First-principles data

a-InGaZnO (In:Ga:Zn = 3:1:1), In atom (bonded to 5 O; 3.37 Å from the defect) at an O vacancy (charge +2; the missing O was bonded to 2 In and 2 Zn; nearest metals In at 2.0 Å, Zn at 2.3 Å, Zn at 2.3 Å, In at 3.0 Å and Zn at 3.4 Å) by HSE06 on r²SCAN geometries (remark: such values missed their lab check, which had only other elements; a learned potential made the glass; includes a lasting rearrangement of the glass; the sign means little, as η is near 1) -> ¹¹⁵In quadrupolar coupling constant C_Q -146 MHz
gas-phase EI fragmentation pathway VBr₄ + e⁻ → VBr₃ + Br⁺ + 2e⁻ by ωB97M-V//ωB97X-D3(BJ) (remark: not checked against measurements; unsure, as CCSD(T) disagrees) -> thermochemical threshold at 0 K 13.82 eV
Si(111) surface with its remaining dangling bonds terminated by H, reaction Si2H6(g) → Si2H5* + H* (dissociative adsorption) at two neighbouring top atoms (bare Si and bare Si), 1.15 nm² cell by HSE06-D3(BJ)//r²SCAN+rVV10 (remark: not checked against measurements) -> adsorption energy prior to reaction, negative for binding -0.45 eV, E_rxn (product vs. separated reactants) -2.81 eV
GaAs in F-43m, ordered alloy with C on 1 of 8 Ga sites, neutral Ga7CAs8 cell of symmetry F-43m, in tension along [111], other stresses relaxed by r2SCAN meta-GGA (remark: run without spin, though a magnetic state lies lower at the highest stress) -> lateral strain in the [11̄0] direction at 10.6% elongation -1.8 %, lateral strain in the [11̄0] direction at 11.2% elongation -1.8 %
the gas-phase reaction SiI(OMe)3 → Si(OMe)3 + I by ωB97M-V//PBE0-D3(BJ) -> BDE at 298 K 346.2 kJ/mol, Δ_rG (298 K, 1 bar) 302 kJ/mol, Δ_rG (500 K, 1 bar) 273 kJ/mol, Δ_rG (700 K, 1 bar) 244 kJ/mol
Be–Al pair (neutral atoms, isolated), lowest electronic state found, relative to the separate atoms by scalar-relativistic CCSD(T) (remark: not checked against measurements) -> interaction energy at a separation of 2 Å 0.135 eV, interaction energy at a separation of 2.2 Å -0.329 eV
N on O's site with added F near the interface of amorphous Al2O3 on amorphous InGaZnO4, 2.5 Å into the amorphous InGaZnO4 from interface 1 by HISS (remark: one site in one model; a metastable level in HSE06; includes a wider rearrangement of the stack; an unsure charge correction; the same calculation in HSE06 missed its lab check) -> Fermi level above the amorphous InGaZnO₄ VBM at which charge states 0 and -1 have equal formation energy 2.19 eV, Fermi level above the amorphous InGaZnO₄ VBM at which charge states -1 and -2 have equal formation energy 2.09 eV
tricarbonyl(2,3-dimethylbutadiene)ruthenium adsorbed on hydroxylated monoclinic ZrO2(-111), with 4.5 bridging OH per nm², coverage 0.75 per nm², intact by rev-vdW-DF2//r²SCAN+rVV10 (remark: not checked against measurements) -> adsorption energy (negative if bound) -0.74 eV
3C-SiC (F-43m) with As on 6.25% of the C sites (3.0×10²¹ cm⁻³), periodic array of neutral dopants, at the undoped r2SCAN lattice, no spin-orbit coupling by r2SCAN meta-GGA (remark: the same calculation in HSE06 missed its lab check) -> computed E_g(charged) − E_g(neutral) for the undoped host with as many extra electrons in jellium -0.027 eV, optical mass m_opt with the donors replaced by host atoms and jellium at the same free-electron count 0.411 m₀, bare plasma energy of the jellium-doped host at the same electron density 3.18 eV
aqueous [Ni(C₂H₄N₄)(H₂O)₅]²⁺ ion, octahedral, triplet, ligand bound by 1 ring N, protonated at ring N; ligand, in any protonation state: 3-amino-1,2,4-triazole by B3LYP-D4/C-PCM with no outer waters -> O–H bond length for the most positively charged H 0.972 Å, vibrational ZPE 532.9 kJ/mol, nickel coordination number (CN) 6
Σ21 (541)[-111] symmetric tilt grain boundary in fcc Rh by r²SCAN + Landauer transport (remark: this method missed its lab check; a lower structure may exist) -> resistance-area product 0.307 fΩ m², electron reflection coefficient R (mean) 41.6 %, Landauer conductance per unit area 1.354 ×10¹⁵ S/m²
homogeneous gas reaction Pt(CH₃)₂(CO)₂ + H → Pt(CH₂)(CH₃)(CO)₂ + H₂ (abstraction by H) by PW6B95-D3(BJ)//ωB97X-D3(BJ) (remark: the same calculation in ωB97M-V missed its lab check on transition metals' reaction enthalpies) -> ΔH_rxn at 298 K -26.4 kJ/mol
clean (001)-oriented C54 TiSi₂ surface, surface Ti atom (bonded to 7 Si, and to N of the adsorbate; level with the adsorbate-free surface's top heavy atom) beside intact adsorbed N2O, coverage 0.64 per nm² by PBEsol ΔSCF on r²SCAN+rVV10 geometries (remark: its lab check passed, but had no case like this; the thin slab distorts; the surface is metastable, as it has a lower form; its calibration, in a metal, may not carry over; at best metastable, as a reacted form is lower) -> Ti 2p3/2 XPS peak position on a Fermi-referenced binding-energy scale calibrated with one measured line 453.87 eV
clean Mo(110), etch step CH3F(g) → CH3 (on 3 Mo) + F (on 3 Mo) (CH3F breaking its C-F bond), 1.12 nm² cell by rev-vdW-DF2//r²SCAN+rVV10 (remark: not checked against measurements) -> energy of the TS referenced to the separated reactants 0.43 eV, E_b,rev 3.00 eV
zinc blende Si₀.₅Ge₀.₅, interstitial Zr (Zrᵢ) diffusion, an ordered alloy, path: the lowest for long-range travel, charge 0 by r2SCAN meta-GGA (remark: a doubtful electronic state; not checked against measurements) -> lowest principal value of the elastic dipole difference, saddle point minus orientation-averaged ground state (positive = expansive) -2.7 eV, ΔP_2 (ΔP_1 ≤ ΔP_2 ≤ ΔP_3), principal values of the saddle-point elastic dipole minus the orientation-averaged ground-state dipole, positive = expansive 4.9 eV, maximum eigenvalue of the elastic dipole difference P_saddle − ⟨P_gs⟩, with ⟨ ⟩ the average over orientations (positive = expansive) 16.2 eV
elementary step cyclo[C(CH₂CH₃)CH₂CH₂CH₂CHCH]* → cyclo[C(CH₂CH₃)CH₂CH₂CHCHCH]* + H* on the Ru(101̄1) surface by optB88-vdW//rev-vdW-DF2 (remark: the same calculation in rev-vdW-DF2 missed its lab check) -> forward activation barrier from the adsorbed reactant 0.14 eV
bilayer of WSSe (S-W-Se from the bottom) on MoSe2 in AbA AbA stacking, sites lettered from the bottom, anions in capitals, strained to a common lattice by HSE06-D3(BJ) on r²SCAN+rVV10 geometries (remark: not checked against measurements; sensitive to the layer spacing, which this method didn't relax) -> relative energy with respect to AbA BcB stacking 137.59 meV per unit cell
gaseous WSF⁺, triplet, cation of: fluorosulfidotungsten by ωB97X-D3(BJ) -> distance between W and S 2.043 Å, distance between W and F 1.813 Å, F–W–S angle 111 deg
monoclinic HfO₂, defect pair of an Al atom occupying a Hf lattice site and H in an interstitial position, in its lowest form at each charge by DD-r²SCAN (remark: not checked against measurements) -> relaxation volume ΔV_rel of the -2 charge state, Fermi energy at the valence band edge 1.5 Å³, V_rel (q = -2, E_F = CBM) -1.0 Å³, biaxial strain coefficient of the formation energy ((001) plane, tensile strain positive) in charge state -2, Fermi energy at the valence-band maximum 79 meV/%, dE_f/dε (uniaxial stress ∥ [100], tensile ε > 0, q = -2, E_F = E_VBM) -101 meV/%
the gas-phase ion-pair formation e⁻ + BCl2(OMe) → BCl2⁺ + OCH3⁻ + e⁻ by ωB97M-V//ωB97X-D3(BJ) (remark: not checked against measurements) -> thermochemical threshold at 0 K 11.60 eV
asymmetric Σ3 [11̄0] tilt boundary joining the (772̄) and (1 1 10) planes of two body-centred cubic tantalum grains by RPBE (remark: not checked against measurements) -> separation energy 3.88 J/m2
the gas-phase dissociation MoO2Cl(OEt) → MoOCl(OEt) + O by PBE0-D3(BJ)//ωB97X-D3(BJ) (remark: not checked against measurements) -> bond strength (BDE, 0 K) 6.12 eV
O interstitial in an electrode/dielectric/electrode stack of (001)-oriented monoclinic HfO₂ between TaC(001), 7.9 Å from the electrode's outer plane at interface 1, in the monoclinic HfO2, 7.5×10¹³ per cm² by r2SCAN meta-GGA (remark: one site in one model; the defect moves or rebonds away from this site; includes a wider rearrangement of the stack; a lone defect's would differ; only one void was searched; not checked against measurements) -> E_f at the electrode's E_F (O₂ molecule reference) -4.66 eV
pristine (101̄0) face of AlN, ordered monolayer of the thiol C18H38S (R-SH → RS* + H*, R = octadecyl, H* on a surface anion) by optB88-vdW on rev-vdW-DF2 geometries (remark: this kind of calculation missed its lab check) -> surface coverage that minimizes the energy per molecule (out of 2.59, 3.24 and 4.32) 2.59 molecules/nm²
single O₂ molecule in an interstitial position in amorphous 2:1 In-Ga oxide, mean over sites beside voids by HISS (remark: a learned potential made the glass; not checked against measurements, and a related check on crystals missed) -> transition level ε(0/2−) measured down from the CBM 1.07 eV, transition level ε(0/−) measured down from the CBM 1.36 eV, transition level ε(−/2−) measured down from the CBM 0.78 eV
amorphous InGaZnO4 of low density (5.24 g/cm³), O atom (bonded to 2 In and 1 Ga; 2.68 Å from the defect) at an O vacancy (charge 0; the missing O was bonded to 1 Ga and 3 Zn; nearest metals Ga at 1.6 Å, Zn at 1.7 Å, Zn at 2.5 Å, Zn at 2.6 Å and Zn at 3.7 Å) by r2SCAN meta-GGA (remark: such values missed their lab check; a learned potential made the glass) -> ¹⁷O C_Q 5.97 MHz, asymmetry η_Q of the quadrupole coupling tensor 0.35
IrO(acac)(ads) → IrO(ads) + acac(ads) on Ir(211), acac: acetylacetonate by r²SCAN+rVV10//rev-vdW-DF2 (remark: this method puts whole depositions too far uphill) -> reaction energy relative to isolated adsorbed species, without coadsorbate interactions -0.64 eV
hydroxylated α-Al₂O₃(0001) surface with 15.3 bridging OH groups per nm², Si atom (bonded to 2 Cl, and to O of the surface) of intact adsorbed SiCl2, coverage 0.73 per nm² by HSE06 ΔSCF on r²SCAN+rVV10 geometries (remark: not checked against measurements) -> shift in Si 2p3/2 core ionisation energy relative to silicon attached to 2 Cl in SiCl₂ gas -3.46 eV
4H-SiC, Bi–vacancy pair moving on the Si sublattice, path: the lowest for long-range travel within one plane, charge -2 by HSE06 hybrid DFT (remark: not checked against measurements) -> E_m 3.49 eV
surface reaction CH₂CHCH₂* → CH₂CCH₂* + H* on the Ni-terminated δ-Ni₂Si(100) surface (axes b < a < c) by optB88-vdW//rev-vdW-DF2 (remark: not checked against measurements) -> reaction energy relative to isolated adsorbed species, without coadsorbate interactions 0.85 eV
orthorhombic NiSi in Pnma, W diffusion by exchange with a vacancy, on Ni's site, paired with a vacancy of Ni, axes b < a < c, rich limits set by the pure elements or spontaneous vacancies, ignoring other compounds by PBEsol on r²SCAN geometries (remark: the same calculation in r2SCAN missed its lab check; diffusion in real samples may be far faster) -> Ni-rich activation energy for diffusion via equilibrium vacancies 3.96 eV, Si-rich activation energy for diffusion via equilibrium vacancies 2.78 eV
one molybdenum atom incorporated at the ruthenium lattice site 4.2 Å below the ruthenium/silicon-terminated (110) surface of RuSi with the CsCl-type structure by BEEF-vdW on rescaled rev-vdW-DF2 geometries (remark: the same calculation in rev-vdW-DF2 missed its lab check on pure metals) -> substitution energy of Mo for Ru relative to bulk Mo and bulk Ru 1.09 eV